Computed values

At the DFT-PBEsol level, a slab model of the (100) surface of intermetallic AuAg4In (thickness: approx. 13 Å, indexing: ordered cell) shows a unit-cell parameter a of 4.185 Å, a unit-cell parameter b of 5.751 Å, a mean nearest-neighbour distance of 2.823 Å and a thickness d from the bottommost to the topmost atom of 11.32 Å.
When Ti3Au (Pm-3n) is measured, a = 5.094 Å (A15). At the DFT (r2SCAN) level, A15 Ti3Au shows a unit-cell parameter a of 5.084 Å.
According to DFT (r2SCAN), Hg at the Ga position (4-fold site) in intermetallic Ca2TaIr4Ga3 (C222) (1-in-9 replacement) has a unit-cell parameter a of 5.919 Å, a unit-cell parameter b of 5.918 Å, a lattice parameter c of 10.78 Å, an average distance from the impurity site to the 4 nearest atoms of 2.727 Å and a relative change in volume per atom of 1.097 %.
According to DFT (r2SCAN), manganese silver nitride (Mn3AgN) (P-4m2) has a unit-cell parameter a of 4.071 Å and a lattice parameter c of 3.949 Å.